Computed values

Calculations on Ba2Cd2Au4ZnAg (C222, no. 21) with r2SCAN meta-GGA (remark: without LO-TO splitting) yield an ω_max(Γ) of 138 1/cm.

Calculations on Zn5AuCu2 (I4/mmm, no. 139) (on the lattice of Pd5AuCu2) with r2SCAN meta-GGA (remark: doubtful) yield an electrical resistivity at 300 K of 7.1 micro-ohm cm.